Calculated properties

HSE06 on r2SCAN geometries gives an O atom (bonded to 3 In and 1 Zn at 2.04 to 2.31 Å) in low-density a-InGaZnO4 (ρ = 4.75 g/cm³) (defect-free, melt-quenched sample 7) (remark: such values missed their lab check; a learned potential made the glass) a quadrupole coupling C_Q of ¹⁷O of 4.75 MHz.